- Zn2STe [P3m1, trigonal], +1.2% biaxial strain in the (11-20) plane: PBEsol (remark: doubtful: the gap is so narrow that the bands may be crossed or inverted) calculated direct gap Eg,dir 0.083 eV
- ZnHg2MgSe4 [P-42m, tetragonal]: HSEsol calculated direct gap Eg,dir 1.159 eV, directionally averaged hole effective mass (harmonic mean) 0.222 m_0
- K2NiF4-type Ca2SiO4 [I4/mmm, tetragonal], -1% biaxial strain in the (100) plane: PBE0 calculated direct gap Eg,dir 7.732 eV, strain-induced change in total energy 2.284 meV per atom, mean biaxial stress (tension positive) -3.528 GPa
- Bi2RbNaTe4 [C2, monoclinic]: HSE06 calculated direct gap Eg,dir 1.620 eV